r2SCAN run on ordered Hf0.5Zr0.5O2 (P-1), substitutional cobalt impurity at the hafnium site (Co_Hf), an ordered alloy finished: nearest-neighbour Co–O distance, charge state -3 = 2.04 Å, magnitude of the Co displacement from its lattice site for defect charge -3 = 0.43 Å